First-principles data

Compound  Space group  Case  Functional  Result
rhombohedral BaCe2Rh6  R-3m, no. 166  -  GGA-PBE  calculated energy band gap 0.00 eV
K4OBr2  I4/mmm  (100) surface  rev-vdW-DF2  E_surf 0.24 J m-2